Calculated properties

HSE06 hybrid DFT predicts that Sr2CaBiO6 [P21/c] has a computed VBM–CBM gap of 0.19 eV.
HSE06 hybrid DFT predicts that PbC12N4H10Cl2 [P-1] has a computed VBM–CBM gap of 2.81 eV.
HSE06 hybrid DFT gives Hf3 N8 Nb1 Sc3 [R-3m] a computed VBM–CBM gap of 0.00 eV.
HSE06 hybrid DFT predicts that Ba1 O1 Sr1 Te1 [Cmcm] has a computed VBM–CBM gap of 2.95 eV.
r2SCAN+rVV10 predicts that Cl3 In1 K2 [Pmmn] has a computed VBM–CBM gap of 3.30 eV.
HSE06 hybrid DFT predicts that Rb2Co(SO4)2·6H2O [P21/c] has a computed VBM–CBM gap of 5.13 eV.
HSE06 hybrid DFT predicts that Ag1 Mn1 Te2 [P1] has a computed VBM–CBM gap of 0.00 eV.
HSE06 hybrid DFT predicts that C13H11ClN2OPt [P-1] has a computed VBM–CBM gap of 1.66 eV.